Calculated properties

Y2Te4SO14 (P-1) by r²SCAN => bulk modulus divided by modulus of rigidity 1.92, longitudinal sound velocity 4.18 km/s, transverse sound velocity 2.32 km/s, average elastic wave velocity vm 2.58 km/s, Debye temperature (ΘD) 315 K, κ_min 0.83 W/(m·K)
Y4SiSbSe2 (P2/m) by r2SCAN+rVV10 => reflectance at 450 nm 33 %, reflectance at 550 nm 34 %, reflectance at 633 nm 36 %, reflectance at 650 nm 36 %
TiRuPtAl (I-4m2) by r²SCAN => heat of formation -0.98 eV per atom
Ir3Te4Se2 (C2/m) by r²SCAN => occupation n_4p per Se atom 4.4, DOS-weighted average of E − EF over occupied Se 4p states -3.98 eV